Calculated properties

1. CdTiO3 in Pnma: r²SCAN G_Hill 98.40 GPa, aggregate Young's modulus Y (VRH) 255.5 GPa, Poisson's ratio (Hill) 0.298, longitudinal wave velocity of the polycrystalline aggregate 7.370 km/s, transverse elastic wave velocity in the polycrystal 3.951 km/s; vs experiment: shear modulus 98 GPa (perovskite, isotropic aggregate), longitudinal speed of sound 7.36 km/s (perovskite structure, polycrystal, bulk density 6.11 g/cm3), transverse speed of sound 3.99 km/s (perovskite, isotropic aggregate)
2. KFeF6 in R-3: PET-OMat-S (machine-learned potential) G_Hill 6.65 GPa, aggregate Young's modulus Y (VRH) 17.77 GPa, elastic modulus C11 28.62 GPa, elastic modulus C12 15.24 GPa, elastic modulus C13 10.15 GPa, elastic modulus C33 34.65 GPa
3. NiAg2Cu3Sn6 in P3m1: PET-OMat-S (machine-learned potential) G_Hill 21.47 GPa, aggregate Young's modulus Y (VRH) 58.16 GPa, elastic modulus C11 90.64 GPa, elastic modulus C12 59.76 GPa, elastic modulus C13 51.61 GPa, elastic modulus C33 92.78 GPa
4. Fe2MnPdNi4 in P4/mmm: PBEsol G_Hill 89.47 GPa, aggregate Young's modulus Y (VRH) 231.9 GPa, elastic modulus C11 241.6 GPa, elastic modulus C12 162.4 GPa, elastic modulus C13 153.0 GPa, elastic modulus C33 292.1 GPa
5. Sc2SbSe in Pmmn: PET-OMAD-S (machine-learned potential) G_Hill 41.74 GPa, aggregate Young's modulus Y (VRH) 105.7 GPa, Poisson's ratio (Hill) 0.266, longitudinal wave velocity of the polycrystalline aggregate 4.947 km/s, transverse elastic wave velocity in the polycrystal 2.795 km/s, Debye temperature ΘD from the average sound velocity 327.4 K
6. NbB12 in Fm-3m: PET-OMat-S (machine-learned potential) G_Hill 191.8 GPa, aggregate Young's modulus Y (VRH) 451.9 GPa, elastic modulus C11 400.5 GPa, elastic modulus C12 150.5 GPa, elastic modulus C44 255.7 GPa, Poisson's ratio (Hill) 0.178
7. HfZrNi4 in P-3m1: MACE-MPA-0 (machine-learned potential) G_Hill 62.76 GPa, aggregate Young's modulus Y (VRH) 167.2 GPa, elastic modulus C11 261.9 GPa, elastic modulus C12 113.8 GPa, elastic modulus C13 115.7 GPa, elastic modulus C33 275.7 GPa
8. Mo3Co2Cu3 in R32: MACE-MPA-0 (machine-learned potential) G_Hill 66.27 GPa, aggregate Young's modulus Y (VRH) 180.8 GPa, elastic modulus C11 292.0 GPa, elastic modulus C12 179.5 GPa, elastic modulus C13 188.2 GPa, elastic modulus C33 304.4 GPa
9. CrNi3 in Pmmm: r²SCAN (remark: doubtful) G_Hill 95.29 GPa, aggregate Young's modulus Y (VRH) 241.9 GPa, Poisson's ratio (Hill) 0.269, longitudinal wave velocity of the polycrystalline aggregate 5.932 km/s, transverse elastic wave velocity in the polycrystal 3.334 km/s, Debye temperature ΘD from the average sound velocity 495.9 K
10. Rb3K2LiAs2 in R-3m, same cell size and shape as Rb3K2LiSb2: r²SCAN G_Hill 4.84 GPa, aggregate Young's modulus Y (VRH) 11.95 GPa, elastic modulus C11 17.61 GPa, elastic modulus C12 6.26 GPa, elastic modulus C13 1.37 GPa
11. Ca2TaCo4Si3 in P-4m2: SevenNet-0 (machine-learned potential) G_Hill 40.73 GPa, aggregate Young's modulus Y (VRH) 110.0 GPa, elastic modulus C11 171.6 GPa, elastic modulus C12 105.1 GPa, elastic modulus C13 101.8 GPa, elastic modulus C33 146.7 GPa
12. TaAu5 in P-62m: PET-OMat-S (machine-learned potential) G_Hill 47.95 GPa, aggregate Young's modulus Y (VRH) 131.2 GPa, elastic modulus C11 260.3 GPa, elastic modulus C12 140.3 GPa, elastic modulus C13 112.1 GPa, elastic modulus C33 240.5 GPa
13. Hg4STe3 in P3m1: PBEsol G_Hill 12.58 GPa, aggregate Young's modulus Y (VRH) 34.47 GPa, elastic modulus C11 60.76 GPa, elastic modulus C12 38.27 GPa, elastic modulus C13 31.09 GPa, elastic modulus C33 75.45 GPa
14. EuMg2Ag4 in I4/mmm: SevenNet-0 (machine-learned potential) G_Hill 16.87 GPa, aggregate Young's modulus Y (VRH) 45.96 GPa, elastic modulus C11 84.08 GPa, elastic modulus C12 53.30 GPa, elastic modulus C13 30.79 GPa, elastic modulus C33 101.0 GPa
15. SrCa3Au4 in P3m1: PET-OMAD-S (machine-learned potential) G_Hill 9.33 GPa, aggregate Young's modulus Y (VRH) 25.50 GPa, elastic modulus C11 76.02 GPa, elastic modulus C12 59.52 GPa, elastic modulus C13 18.74 GPa, elastic modulus C33 23.11 GPa
16. Rb2NaCoH6 in P-3m1: r²SCAN G_Hill 9.55 GPa, aggregate Young's modulus Y (VRH) 23.45 GPa, elastic modulus C11 32.70 GPa, elastic modulus C12 10.10 GPa, elastic modulus C13 -1.76 GPa